With PBEsol+DMFT, we obtain for GeMn4Si3Sr2 (space group Amm2) (at 8 GPa) a long-time d-shell moment in the paramagnet (maximum over sites) of 1.849 Bohr magnetons and a max. instantaneous d moment of 2.558 Bohr magnetons.